DFT results

At the TM level, Si at the As position in AsP₃ [#146] (1/18 substitution) shows a computed widest gap near the Fermi level of 0.929 eV and a computed gap between filled and empty levels of 0.000 eV. At the r²SCAN-L level, PdIn₄ [#125] shows a computed band gap of 0.00 eV. At the PBEsol level, IrCo2Ni [P-6m2] shows a density of states within about 0.2 eV of the Fermi level of 1.264 states/eV per atom, a mean Fermi velocity of 2.619 10⁵ m/s, a spin polarisation near the Fermi level of -23.77 %, a shear modulus (Hill average) of 125.8 GPa, a Young's modulus (Hill average) of 324.3 GPa and an elastic constant C11 of 458.1 GPa. At the r²SCAN level, the (11-20) surface of Si3C [P-6m2] (5.1 Å film) shows a computed band gap of 0.00 eV.